DFT results

## wurtzite AlN (P6_3mc, hexagonal), carbon–zinc defect pair (C_N–Zn_Al), ground-state structure at each charge state q
HSE06 hybrid DFT results
remark: not checked against measurements
change in defect formation energy at -1.5% volumetric strain under hydrostatic deformation, charge state -1, Fermi level at the VBM: 151 meV
change in defect formation energy at +1.5% volumetric strain under hydrostatic deformation, charge state -1, Fermi level at the VBM: -151 meV
change in defect formation energy at -2% biaxial strain in the (001) plane for charge state -1, with the Fermi level at the VBM: 610 meV
change in defect formation energy at +2% biaxial strain in the (001) plane for charge state -1, with the Fermi level at the VBM: -612 meV
formation energy relative to the unstrained crystal at -1% strain under [100] uniaxial stress, charge -1, Fermi energy at the valence band edge: 112 meV
formation energy relative to the unstrained crystal at +1% strain under [100] uniaxial stress, charge -1, Fermi energy at the valence band edge: -113 meV